Relaxed structures from a DFT study of P on C's site at the Si core of the basal 90° Shockley partial in SiC (P63mc)

They can include metastable forms and reference structures, such as a clean host or a free molecule. Learned potentials proposed many of the starting structures, and made any amorphous part.

The defect in the dipole's cell (C447PSi448, net moment 1 μB), relaxed in r2SCAN:
896
Lattice="19.5527 -20.1928 -1.5565 17.7566 20.1928 1.5522 0 0 12.3107" pbc="T T T"
Si 8.972 -2.386 -0.184
C 8.887 -5.503 -0.063
C 17.598 -17.959 -0.02
Si 19.384 -17.34 -0.013
C 19.466 -15.447 -0.013
Si 15.963 -14.773 -0.018
Si 21.251 -14.825 -0.013
C 15.984 -12.887 -0.014
C 21.288 -12.923 -0.014
Si 14.217 -12.259 -0.015
Si 19.517 -12.288 -0.013
Si 24.855 -12.315 -0.019
C 14.208 -10.389 -0.013
C 19.52 -10.396 -0.011
C 24.864 -10.405 -0.013
Si 12.431 -9.783 -0.016
Si 17.742 -9.763 -0.011
Si 23.079 -9.767 -0.01
Si 28.432 -9.764 -0.015
C 12.41 -7.911 -0.019
C 17.716 -7.871 -0.008
C 23.064 -7.86 -0.006
C 28.438 -7.833 -0.008
Si 8.881 -7.352 -0.036
Si 14.169 -7.279 -0.011
Si 19.484 -7.244 -0.006
Si 24.843 -7.223 -0.006
Si 30.228 -7.198 -0.014
C 14.126 -5.402 -0.006
C 19.428 -5.355 -0.001
C 24.802 -5.322 -0.001
C 30.249 -5.27 -0.015
Si 10.641 -4.885 -0.018
Si 5.407 -4.814 -0.022
Si 15.869 -4.747 -0.002
Si 21.191 -4.715 -0.001
Si 26.585 -4.682 -0.009
Si 32.08 -4.682 -0.012
C 10.65 -3.054 -0.007
C 5.491 -2.928 -0.019
C 15.769 -2.856 0.008
C 21.075 -2.819 0.001
C 26.501 -2.785 0.01
C 32.161 -2.785 -0.016
Si 13.985 -2.253 0.008
Si 3.791 -2.239 0.009
Si 19.257 -2.202 0.005
Si 24.632 -2.153 0.015
Si 30.385 -2.065 -0.036
C 13.782 -0.365 0.033
C 19.05 -0.317 0.009
C 24.317 -0.271 0.004
C 36.025 -0.301 -0.012
C 4.059 -0.347 0.069
Si 5.935 0.242 0.122
Si 11.989 0.23 0.074
Si 9.406 0.204 1.203
C 8.071 -3.029 1.363
Si 29.988 0.545 1.374
C 8.971 2.095 1.414
C 20.243 -17.98 1.53
C 22.127 -15.468 1.528
C 16.819 -15.425 1.522
Si 23.925 -14.854 1.522
Si 18.595 -14.806 1.524
C 13.334 -12.866 1.523
C 18.629 -12.91 1.526
C 23.957 -12.943 1.522
Si 16.864 -12.274 1.526
Si 22.181 -12.301 1.526
C 11.551 -10.403 1.524
C 16.862 -10.392 1.528
C 22.188 -10.403 1.529
C 27.539 -10.412 1.523
Si 9.773 -9.804 1.521
Si 15.086 -9.769 1.527
Si 20.406 -9.767 1.53
Si 25.758 -9.764 1.527
C 9.763 -7.94 1.51
C 15.061 -7.888 1.527
C 20.383 -7.867 1.533
C 25.754 -7.843 1.533
Si 11.527 -7.322 1.525
Si 16.821 -7.255 1.531
Si 22.157 -7.238 1.534
Si 27.54 -7.197 1.535
C 6.255 -5.457 1.515
C 11.506 -5.461 1.53
C 16.767 -5.37 1.536
C 22.105 -5.343 1.539
C 27.529 -5.269 1.545
Si 8.027 -4.877 1.457
Si 13.238 -4.784 1.532
Si 18.52 -4.728 1.539
Si 23.877 -4.701 1.541
Si 29.356 -4.632 1.528
C 2.89 -2.873 1.54
C 13.164 -2.894 1.546
C 18.406 -2.835 1.544
C 23.759 -2.802 1.547
C 29.367 -2.68 1.518
Si 6.372 -2.359 1.526
Si 11.393 -2.309 1.528
Si 16.604 -2.216 1.549
Si 21.924 -2.186 1.546
Si 33.118 -2.162 1.521
C 1.353 -0.317 1.548
C 21.688 -0.302 1.546
C 33.403 -0.275 1.504
Si 19.888 0.323 1.549
Si 35.187 0.34 1.526
C 3.361 2.193 1.549
C 30.141 2.408 1.517
Si 5.188 2.795 1.543
Si 10.755 2.758 1.517
Si 31.906 2.943 1.52
C 5.254 4.695 1.535
C 10.691 4.66 1.533
C 16.07 4.713 1.546
C 21.402 4.742 1.549
C 31.953 4.821 1.532
Si 7.061 5.306 1.509
Si 12.472 5.317 1.542
Si 17.84 5.354 1.547
Si 28.435 5.473 1.539
C 7.08 7.227 1.527
C 12.446 7.228 1.542
C 17.799 7.25 1.545
C 23.123 7.273 1.546
C 28.427 7.335 1.539
Si 10.656 7.855 1.539
Si 16.014 7.871 1.545
Si 21.345 7.882 1.545
Si 26.653 7.919 1.543
C 10.658 9.774 1.543
C 16.007 9.766 1.545
C 21.33 9.761 1.543
C 26.643 9.78 1.536
Si 14.229 10.405 1.544
Si 19.559 10.394 1.544
Si 24.867 10.383 1.539
C 14.249 12.313 1.547
C 19.571 12.285 1.544
C 24.864 12.25 1.534
Si 16.039 12.931 1.546
Si 21.346 12.897 1.541
C 16.094 14.824 1.548
C 21.388 14.779 1.542
Si 17.891 15.45 1.548
Si 16.259 17.997 1.548
Si 27.455 -2.328 1.563
C 11.154 -0.42 1.595
C 16.388 -0.331 1.566
Si 3.158 0.301 1.566
Si 14.567 0.286 1.588
Si 24.994 0.427 1.578
C 14.383 2.179 1.554
C 19.729 2.216 1.55
C 24.967 2.294 1.565
Si 16.155 2.822 1.551
Si 21.476 2.857 1.551
Si 26.704 2.953 1.574
C 26.677 4.825 1.561
Si 23.155 5.391 1.551
C 18.007 17.345 1.553
P 27.09 -0.199 1.705
C 6.747 -0.524 1.758
C 8.278 -0.528 2.471
Si 8.807 -2.358 2.906
C 30.776 -0.205 2.95
Si 8.881 -7.339 3.044
C 8.876 -5.479 3.02
Si 30.367 -2.066 3.046
Si 32.554 0.377 3.018
Si 7.946 2.718 2.972
C 7.958 4.641 3.027
C 17.584 -17.96 3.058
Si 19.375 -17.341 3.064
C 19.46 -15.448 3.064
Si 15.959 -14.777 3.061
Si 21.247 -14.825 3.065
C 15.982 -12.892 3.063
C 21.286 -12.924 3.065
Si 14.214 -12.269 3.065
Si 19.515 -12.289 3.066
Si 24.857 -12.318 3.059
C 14.209 -10.397 3.066
C 19.52 -10.398 3.068
C 24.865 -10.406 3.066
Si 12.433 -9.789 3.062
Si 17.741 -9.765 3.068
Si 23.079 -9.768 3.068
Si 28.432 -9.763 3.065
C 12.416 -7.922 3.059
C 17.715 -7.873 3.07
C 23.063 -7.861 3.073
C 28.437 -7.833 3.074
Si 14.171 -7.28 3.064
Si 19.483 -7.245 3.073
Si 24.842 -7.225 3.074
Si 30.227 -7.197 3.071
C 14.129 -5.403 3.067
C 19.426 -5.356 3.078
C 24.8 -5.324 3.082
C 30.245 -5.268 3.074
Si 5.408 -4.819 3.064
Si 10.615 -4.83 3.05
Si 15.869 -4.745 3.075
Si 21.188 -4.717 3.08
Si 26.581 -4.681 3.108
Si 32.074 -4.679 3.067
C 5.496 -2.942 3.072
C 10.573 -2.935 3.058
C 15.766 -2.852 3.085
C 21.069 -2.822 3.086
C 26.494 -2.782 3.128
C 32.149 -2.778 3.062
Si 3.786 -2.249 3.079
Si 13.976 -2.246 3.09
Si 19.253 -2.201 3.086
Si 24.617 -2.16 3.089
C 3.977 -0.351 3.108
C 13.697 -0.364 3.145
C 19.039 -0.317 3.085
C 24.269 -0.281 3.113
C 36.019 -0.3 3.074
Si 5.769 0.239 3.145
Si 0.516 0.321 3.092
Si 17.241 0.311 3.093
Si 22.486 0.342 3.105
C 6.074 2.13 3.067
C 11.664 2.121 3.089
C 17.071 2.204 3.088
C 22.358 2.236 3.094
C 32.724 2.271 3.059
Si 2.496 2.829 3.091
Si 13.454 2.784 3.093
Si 18.826 2.841 3.087
Si 24.09 2.901 3.106
Si 34.499 2.877 3.067
Si 29.311 3.032 3.07
C 13.379 4.683 3.083
C 18.744 4.728 3.085
C 24.042 4.777 3.093
C 29.316 4.878 3.074
Si 9.762 5.279 3.067
Si 15.159 5.336 3.086
Si 20.504 5.369 3.086
Si 25.793 5.435 3.093
Si 31.087 5.456 3.071
C 9.761 7.208 3.076
C 15.123 7.24 3.084
C 20.465 7.258 3.083
C 25.773 7.305 3.083
Si 7.98 7.86 3.07
Si 13.334 7.863 3.083
Si 18.685 7.876 3.083
Si 23.998 7.898 3.082
Si 29.315 7.927 3.078
C 13.331 9.77 3.084
C 18.673 9.763 3.083
C 23.984 9.766 3.078
Si 11.552 10.423 3.082
Si 16.899 10.4 3.083
Si 22.212 10.387 3.081
C 11.564 12.35 3.085
C 16.918 12.298 3.084
C 22.216 12.267 3.08
Si 18.699 12.917 3.083
Si 23.989 12.867 3.073
Si 13.364 12.957 3.084
C 18.753 14.807 3.085
C 13.406 14.857 3.086
Si 20.538 15.426 3.083
Si 15.22 15.471 3.085
C 15.328 17.367 3.086
Si 18.913 17.979 3.092
Si 11.819 0.221 3.19
C 27.564 2.421 3.154
Si 27.859 0.635 3.587
Si 8.341 0.213 4.293
C 8.057 -3.007 4.497
Si 29.994 0.543 4.458
C 8.8 2.081 4.503
C 20.238 -17.979 4.602
C 22.125 -15.467 4.602
C 16.812 -15.431 4.6
Si 23.924 -14.853 4.596
Si 18.591 -14.809 4.604
C 13.326 -12.884 4.602
C 18.627 -12.913 4.605
C 23.956 -12.942 4.598
Si 16.86 -12.279 4.604
Si 22.18 -12.301 4.603
C 11.551 -10.405 4.6
C 16.86 -10.395 4.606
C 22.189 -10.401 4.607
C 27.539 -10.413 4.6
Si 9.774 -9.806 4.595
Si 15.085 -9.77 4.604
Si 20.407 -9.766 4.607
Si 25.759 -9.763 4.606
C 9.764 -7.943 4.582
C 15.06 -7.887 4.605
C 20.385 -7.866 4.611
C 25.755 -7.842 4.613
Si 11.526 -7.319 4.588
Si 16.82 -7.254 4.609
Si 22.16 -7.235 4.613
Si 27.541 -7.195 4.62
C 6.256 -5.464 4.596
C 11.504 -5.455 4.583
C 16.765 -5.37 4.614
C 22.108 -5.339 4.62
C 27.528 -5.269 4.636
Si 8.019 -4.868 4.556
Si 13.244 -4.795 4.606
Si 18.519 -4.728 4.618
Si 23.881 -4.692 4.627
Si 29.326 -4.6 4.607
C 2.892 -2.867 4.62
C 13.179 -2.915 4.617
C 18.404 -2.834 4.624
C 23.77 -2.795 4.638
C 29.316 -2.617 4.597
Si 11.412 -2.363 4.629
Si 6.376 -2.3 4.608
Si 16.605 -2.216 4.625
Si 21.921 -2.183 4.63
Si 33.113 -2.163 4.595
C 1.368 -0.318 4.639
C 16.401 -0.33 4.633
C 21.643 -0.304 4.627
C 33.353 -0.271 4.584
Si 14.592 0.288 4.646
Si 19.864 0.324 4.628
Si 35.161 0.341 4.604
Si 25.075 0.376 4.649
C 3.375 2.187 4.633
C 14.398 2.182 4.628
C 19.718 2.218 4.627
C 24.965 2.278 4.643
C 30.15 2.394 4.602
Si 10.685 2.685 4.601
Si 5.208 2.78 4.627
Si 16.162 2.825 4.627
Si 21.463 2.862 4.628
Si 31.904 2.943 4.603
C 10.658 4.62 4.612
C 5.261 4.685 4.615
C 16.074 4.715 4.624
C 21.396 4.746 4.625
C 26.666 4.846 4.645
C 31.948 4.816 4.61
Si 7.068 5.292 4.588
Si 12.455 5.297 4.619
Si 17.843 5.356 4.625
Si 23.147 5.405 4.623
Si 28.434 5.458 4.623
C 7.083 7.219 4.605
C 12.438 7.217 4.62
C 17.801 7.251 4.623
C 23.119 7.282 4.62
C 28.429 7.324 4.619
Si 10.655 7.855 4.616
Si 16.015 7.871 4.622
Si 21.342 7.885 4.622
Si 26.653 7.915 4.62
C 10.658 9.774 4.619
C 16.007 9.766 4.622
C 21.328 9.763 4.62
C 26.644 9.776 4.612
Si 14.23 10.408 4.621
Si 19.558 10.394 4.621
Si 24.868 10.383 4.615
C 14.249 12.315 4.622
C 19.57 12.284 4.622
C 24.866 12.254 4.611
Si 16.039 12.933 4.622
Si 21.345 12.896 4.619
C 16.093 14.827 4.623
C 21.387 14.777 4.62
Si 17.891 15.451 4.624
C 18.005 17.349 4.63
Si 16.255 17.998 4.625
Si 27.358 -2.074 4.675
C 6.596 -0.404 4.687
Si 3.186 0.296 4.666
Si 26.673 2.993 4.673
C 11.024 -0.533 4.839
C 26.85 -0.235 4.847
C 9.482 -0.554 5.515
Si 8.972 -2.386 5.971
C 17.589 -17.963 6.133
Si 19.379 -17.342 6.141
C 19.462 -15.449 6.141
Si 15.947 -14.792 6.139
Si 21.25 -14.826 6.142
C 15.974 -12.901 6.141
C 21.287 -12.924 6.142
Si 14.21 -12.27 6.139
Si 19.515 -12.289 6.143
Si 24.855 -12.315 6.137
C 14.206 -10.396 6.14
C 19.52 -10.397 6.145
C 24.865 -10.405 6.144
Si 12.43 -9.784 6.138
Si 17.742 -9.765 6.144
Si 23.082 -9.763 6.146
Si 28.434 -9.767 6.142
C 12.41 -7.911 6.135
C 17.716 -7.873 6.147
C 28.441 -7.841 6.149
Si 8.881 -7.353 6.119
Si 14.168 -7.278 6.143
Si 30.231 -7.203 6.137
C 8.887 -5.504 6.092
C 14.125 -5.402 6.149
C 30.254 -5.285 6.13
Si 10.641 -4.885 6.137
Si 5.407 -4.814 6.133
Si 32.077 -4.683 6.139
C 10.651 -3.055 6.149
C 5.491 -2.928 6.136
C 32.158 -2.779 6.13
Si 30.372 -2.102 6.118
C 36.01 -0.301 6.14
C 30.662 -0.212 6.061
Si 32.508 0.377 6.112
C 11.691 2.122 6.145
C 32.708 2.263 6.143
Si 7.957 2.722 6.091
Si 34.49 2.871 6.15
C 7.962 4.644 6.126
Si 9.763 5.282 6.146
Si 7.98 7.86 6.147
C 23.07 -7.852 6.151
Si 19.483 -7.244 6.15
Si 24.853 -7.21 6.153
C 19.426 -5.355 6.156
C 24.82 -5.3 6.163
Si 15.869 -4.746 6.154
Si 21.188 -4.714 6.16
Si 26.609 -4.632 6.19
C 15.769 -2.855 6.164
C 21.066 -2.82 6.168
C 26.549 -2.699 6.246
Si 13.985 -2.252 6.163
Si 3.791 -2.24 6.164
Si 19.251 -2.2 6.166
Si 24.624 -2.128 6.19
C 13.783 -0.364 6.189
C 4.061 -0.348 6.224
C 19.035 -0.315 6.176
C 24.212 -0.27 6.153
Si 11.99 0.23 6.23
Si 0.502 0.322 6.162
Si 17.23 0.311 6.18
Si 22.469 0.344 6.161
C 6.105 2.138 6.183
C 17.067 2.204 6.171
C 22.345 2.241 6.163
C 27.515 2.355 6.216
Si 2.492 2.831 6.164
Si 13.467 2.796 6.157
Si 18.825 2.84 6.169
Si 24.065 2.931 6.163
Si 29.274 2.95 6.163
C 13.385 4.689 6.159
C 18.743 4.728 6.165
C 24.031 4.8 6.159
C 29.298 4.824 6.158
Si 15.163 5.34 6.161
Si 20.504 5.37 6.165
Si 31.07 5.43 6.152
Si 25.784 5.451 6.174
C 9.762 7.21 6.153
C 15.125 7.241 6.16
C 20.465 7.259 6.162
C 25.77 7.316 6.162
Si 13.336 7.862 6.158
Si 18.685 7.877 6.162
Si 23.994 7.902 6.16
Si 29.314 7.926 6.155
C 13.333 9.768 6.158
C 18.672 9.764 6.161
C 23.982 9.768 6.155
Si 11.554 10.418 6.157
Si 16.898 10.4 6.161
Si 22.211 10.388 6.158
C 11.569 12.34 6.158
C 16.917 12.299 6.161
C 22.216 12.268 6.157
Si 18.699 12.918 6.161
Si 23.99 12.864 6.152
Si 13.365 12.956 6.16
C 18.752 14.808 6.162
C 13.408 14.857 6.159
Si 20.538 15.429 6.162
Si 15.219 15.472 6.161
C 15.324 17.371 6.16
Si 18.914 17.98 6.172
Si 5.936 0.241 6.277
Si 27.148 0.54 6.54
Si 9.406 0.204 7.358
C 8.071 -3.028 7.518
Si 8.027 -4.877 7.612
C 33.36 -0.275 7.649
Si 25.069 0.531 7.602
C 8.971 2.095 7.569
C 20.244 -17.98 7.682
C 22.127 -15.468 7.682
C 16.816 -15.429 7.676
Si 23.925 -14.854 7.676
Si 18.593 -14.807 7.678
C 13.331 -12.874 7.679
C 18.628 -12.911 7.68
C 23.957 -12.943 7.677
Si 16.861 -12.278 7.679
Si 22.181 -12.299 7.681
C 11.551 -10.402 7.677
C 16.861 -10.395 7.681
C 22.19 -10.399 7.684
C 27.54 -10.414 7.679
Si 9.773 -9.804 7.676
Si 15.085 -9.77 7.679
Si 20.408 -9.765 7.684
Si 25.76 -9.762 7.682
C 9.763 -7.94 7.665
C 15.06 -7.888 7.681
C 20.387 -7.865 7.688
C 25.76 -7.84 7.689
Si 11.527 -7.322 7.68
Si 16.82 -7.255 7.686
Si 22.162 -7.232 7.69
Si 27.547 -7.196 7.69
C 6.255 -5.457 7.67
C 11.506 -5.461 7.685
C 16.765 -5.37 7.692
C 22.11 -5.337 7.696
C 27.553 -5.276 7.7
Si 13.238 -4.784 7.687
Si 18.518 -4.727 7.695
Si 23.882 -4.684 7.7
Si 29.381 -4.654 7.686
C 2.889 -2.873 7.694
C 13.164 -2.894 7.701
C 18.402 -2.835 7.704
C 23.762 -2.79 7.711
C 29.453 -2.758 7.682
Si 6.372 -2.359 7.681
Si 11.393 -2.309 7.684
Si 16.602 -2.216 7.707
Si 21.926 -2.18 7.707
Si 33.114 -2.166 7.676
Si 27.656 -2.1 7.745
C 1.353 -0.318 7.698
C 16.386 -0.33 7.727
C 21.679 -0.297 7.715
Si 3.158 0.301 7.718
Si 14.566 0.286 7.747
Si 19.884 0.326 7.714
Si 35.166 0.339 7.673
Si 29.946 0.4 7.666
C 3.361 2.192 7.703
C 14.383 2.179 7.711
C 19.726 2.218 7.708
C 30.095 2.293 7.696
C 24.912 2.387 7.713
Si 5.188 2.794 7.698
Si 10.755 2.758 7.673
Si 16.155 2.822 7.709
Si 21.471 2.861 7.708
Si 31.869 2.899 7.689
Si 26.662 3.006 7.742
C 5.254 4.695 7.69
C 10.691 4.66 7.688
C 16.07 4.713 7.703
C 21.399 4.746 7.706
C 31.929 4.786 7.691
C 26.667 4.858 7.717
Si 7.061 5.306 7.664
Si 12.472 5.317 7.697
Si 17.841 5.355 7.704
Si 23.149 5.402 7.708
Si 28.432 5.464 7.694
C 7.08 7.227 7.683
C 12.446 7.228 7.698
C 17.8 7.25 7.701
C 23.12 7.281 7.701
C 28.429 7.329 7.692
Si 10.657 7.854 7.694
Si 16.015 7.871 7.7
Si 21.343 7.885 7.701
Si 26.653 7.921 7.697
C 10.66 9.773 7.697
C 16.006 9.766 7.699
C 21.328 9.763 7.698
C 26.645 9.781 7.69
Si 14.229 10.406 7.698
Si 19.558 10.395 7.699
Si 24.867 10.382 7.694
C 24.864 12.25 7.689
C 14.248 12.314 7.699
C 19.571 12.286 7.699
Si 16.038 12.933 7.7
Si 21.346 12.897 7.697
C 16.091 14.827 7.7
C 21.388 14.779 7.697
Si 17.889 15.451 7.702
C 18.002 17.347 7.706
Si 16.251 17.998 7.7
C 11.154 -0.419 7.75
C 28.179 -0.25 7.83
C 6.748 -0.524 7.913
C 8.278 -0.528 8.627
Si 8.807 -2.358 9.062
Si 7.946 2.718 9.127
C 17.595 -17.96 9.21
Si 19.381 -17.339 9.217
C 19.464 -15.446 9.217
Si 15.963 -14.774 9.216
Si 21.249 -14.824 9.219
C 15.984 -12.889 9.219
C 21.287 -12.922 9.219
Si 14.217 -12.264 9.217
Si 19.516 -12.288 9.219
Si 24.857 -12.317 9.214
C 14.21 -10.394 9.218
C 19.52 -10.396 9.222
C 24.866 -10.405 9.22
Si 12.433 -9.788 9.217
Si 17.742 -9.764 9.221
Si 23.083 -9.763 9.223
Si 28.434 -9.766 9.219
C 12.416 -7.921 9.214
C 17.716 -7.872 9.224
C 23.072 -7.852 9.227
C 28.442 -7.84 9.227
Si 8.88 -7.339 9.2
Si 14.17 -7.28 9.219
Si 19.484 -7.244 9.227
Si 24.854 -7.209 9.228
Si 30.232 -7.204 9.23
C 8.876 -5.479 9.175
C 14.128 -5.403 9.222
C 19.426 -5.355 9.232
C 24.824 -5.299 9.231
C 30.258 -5.286 9.239
Si 5.408 -4.819 9.219
Si 10.615 -4.83 9.206
Si 15.868 -4.745 9.231
Si 21.189 -4.714 9.234
Si 32.085 -4.69 9.228
Si 26.615 -4.631 9.224
C 5.496 -2.942 9.227
C 10.573 -2.935 9.214
C 15.764 -2.852 9.241
C 21.068 -2.821 9.242
C 32.181 -2.795 9.23
C 26.566 -2.699 9.219
Si 3.785 -2.249 9.234
Si 13.975 -2.246 9.246
Si 19.255 -2.202 9.243
Si 24.672 -2.123 9.215
Si 30.411 -2.096 9.222
C 19.047 -0.317 9.249
C 36.022 -0.301 9.215
C 24.396 -0.241 9.2
C 30.806 -0.235 9.18
Si 0.517 0.321 9.24
Si 22.555 0.353 9.229
Si 32.564 0.367 9.208
C 6.074 2.13 9.222
C 11.664 2.121 9.244
C 17.073 2.205 9.246
C 22.361 2.242 9.25
C 32.723 2.261 9.22
Si 2.496 2.829 9.244
Si 13.454 2.784 9.249
Si 18.83 2.841 9.246
Si 34.498 2.873 9.224
Si 29.292 2.999 9.235
C 7.959 4.641 9.182
C 13.38 4.683 9.239
C 18.745 4.728 9.243
C 29.308 4.858 9.227
Si 9.762 5.279 9.222
Si 15.159 5.336 9.242
Si 20.506 5.37 9.245
Si 31.079 5.443 9.23
C 9.761 7.208 9.231
C 15.124 7.24 9.24
C 20.466 7.259 9.241
C 25.77 7.32 9.238
Si 7.98 7.859 9.226
Si 13.335 7.862 9.238
Si 18.685 7.877 9.24
Si 23.994 7.903 9.24
Si 29.315 7.929 9.229
C 13.332 9.77 9.238
C 18.672 9.764 9.238
C 23.982 9.769 9.235
Si 11.554 10.421 9.237
Si 16.898 10.4 9.238
Si 22.21 10.389 9.236
C 11.567 12.346 9.239
C 16.917 12.299 9.238
C 22.215 12.269 9.235
Si 18.698 12.918 9.238
Si 23.988 12.867 9.228
Si 13.364 12.956 9.238
C 18.751 14.807 9.239
C 13.407 14.856 9.237
Si 20.538 15.426 9.238
Si 15.219 15.471 9.24
C 15.326 17.37 9.239
Si 18.912 17.979 9.246
C 3.976 -0.351 9.262
C 13.695 -0.364 9.302
Si 5.769 0.239 9.3
Si 11.819 0.221 9.346
Si 17.245 0.311 9.254
C 27.534 2.391 9.272
Si 24.078 2.928 9.265
C 24.036 4.8 9.258
Si 25.785 5.457 9.251
Si 27.872 0.567 9.482
Si 8.34 0.213 10.449
C 9.764 -7.942 10.738
Si 11.526 -7.319 10.744
C 11.504 -5.455 10.739
Si 8.019 -4.868 10.711
C 8.057 -3.007 10.652
C 33.41 -0.278 10.734
Si 29.965 0.553 10.699
C 8.799 2.081 10.659
Si 7.068 5.292 10.744
C 20.242 -17.978 10.758
C 22.127 -15.465 10.757
C 16.822 -15.424 10.755
Si 23.925 -14.852 10.751
Si 18.597 -14.805 10.757
C 13.336 -12.862 10.757
C 18.631 -12.909 10.759
C 23.957 -12.942 10.752
Si 16.865 -12.273 10.758
Si 22.181 -12.3 10.757
C 11.551 -10.401 10.756
C 16.862 -10.391 10.76
C 22.189 -10.4 10.76
C 27.539 -10.413 10.756
Si 9.773 -9.804 10.752
Si 15.086 -9.767 10.758
Si 20.407 -9.764 10.761
Si 25.759 -9.763 10.759
C 15.06 -7.885 10.759
C 20.387 -7.864 10.765
C 25.757 -7.841 10.765
Si 16.82 -7.254 10.763
Si 22.162 -7.232 10.766
Si 27.544 -7.194 10.762
C 6.255 -5.463 10.752
C 16.766 -5.37 10.769
C 22.113 -5.335 10.77
C 27.534 -5.269 10.766
Si 13.244 -4.796 10.761
Si 18.519 -4.728 10.772
Si 23.888 -4.684 10.766
Si 29.335 -4.599 10.763
C 2.892 -2.867 10.775
C 13.178 -2.916 10.773
C 18.403 -2.836 10.779
C 23.791 -2.779 10.764
C 29.335 -2.617 10.758
Si 11.412 -2.363 10.784
Si 6.376 -2.3 10.763
Si 16.605 -2.217 10.78
Si 21.941 -2.183 10.772
Si 33.133 -2.165 10.759
Si 27.384 -2.074 10.8
C 6.595 -0.404 10.842
C 1.367 -0.318 10.791
C 16.401 -0.331 10.789
C 21.712 -0.3 10.769
C 26.912 -0.236 10.835
Si 3.185 0.296 10.819
Si 14.592 0.288 10.802
Si 19.899 0.325 10.779
Si 35.188 0.34 10.754
Si 25.164 0.394 10.784
C 3.376 2.187 10.787
C 14.399 2.181 10.783
C 19.729 2.217 10.785
C 24.981 2.286 10.79
C 30.163 2.416 10.764
Si 10.685 2.685 10.756
Si 5.208 2.78 10.782
Si 16.163 2.825 10.783
Si 21.474 2.858 10.787
Si 31.913 2.946 10.762
Si 26.684 3.005 10.797
C 10.658 4.62 10.767
C 5.262 4.685 10.77
C 16.074 4.715 10.78
C 21.401 4.744 10.785
C 31.955 4.822 10.767
C 26.67 4.858 10.783
Si 12.455 5.297 10.774
Si 17.843 5.356 10.781
Si 23.151 5.404 10.79
Si 28.435 5.474 10.769
C 7.083 7.219 10.76
C 12.438 7.217 10.775
C 17.801 7.251 10.779
C 23.12 7.282 10.782
C 28.429 7.336 10.768
Si 10.655 7.855 10.771
Si 16.016 7.871 10.777
Si 21.343 7.885 10.78
Si 26.653 7.92 10.776
C 10.659 9.773 10.775
C 16.007 9.766 10.777
C 21.328 9.763 10.776
C 26.643 9.779 10.769
Si 14.23 10.407 10.776
Si 19.558 10.394 10.777
Si 24.868 10.385 10.772
C 14.249 12.314 10.777
C 19.57 12.285 10.777
C 24.865 12.255 10.767
Si 16.039 12.932 10.777
Si 21.345 12.896 10.775
C 16.093 14.826 10.778
C 21.387 14.777 10.775
Si 17.891 15.451 10.78
C 18.006 17.348 10.784
Si 16.256 17.997 10.78
C 11.023 -0.533 10.994
C 9.482 -0.554 11.67
C 30.832 -0.217 12.21
Si 27.923 0.625 12.195
Si 7.956 2.722 12.246
Si 0.51 0.323 12.318
Si 17.238 0.31 12.33
Si 22.521 0.344 12.315
Si 32.586 0.371 12.267
C 6.104 2.139 12.338
C 11.691 2.122 12.3
C 17.07 2.203 12.325
C 22.369 2.236 12.324
C 32.736 2.269 12.296
C 27.563 2.447 12.321
Si 2.494 2.832 12.32
Si 13.466 2.796 12.312
Si 18.829 2.839 12.323
Si 24.101 2.901 12.323
Si 34.507 2.877 12.303
Si 29.311 3.045 12.297
C 7.962 4.644 12.282
C 13.384 4.689 12.314
C 18.744 4.727 12.32
C 24.046 4.778 12.324
C 29.318 4.891 12.306
Si 9.762 5.283 12.301
Si 15.162 5.34 12.316
Si 20.505 5.368 12.321
Si 25.796 5.438 12.33
Si 31.089 5.461 12.305
C 9.762 7.21 12.309
C 15.125 7.241 12.316
C 20.465 7.257 12.318
C 25.774 7.308 12.319
Si 7.98 7.86 12.303
Si 13.336 7.862 12.313
Si 18.685 7.876 12.318
Si 23.998 7.899 12.318
Si 29.316 7.93 12.309
C 13.333 9.768 12.314
C 18.672 9.763 12.316
C 23.984 9.767 12.312
Si 11.554 10.418 12.316
Si 16.899 10.4 12.316
Si 22.212 10.387 12.314
C 11.57 12.339 12.321
C 16.917 12.298 12.316
C 22.216 12.267 12.312
Si 18.699 12.918 12.316
Si 23.989 12.865 12.307
Si 13.367 12.953 12.319
C 18.752 14.808 12.318
C 13.413 14.851 12.321
Si 20.538 15.429 12.317
Si 15.224 15.468 12.32
C 15.338 17.364 12.321
Si 18.915 17.98 12.327
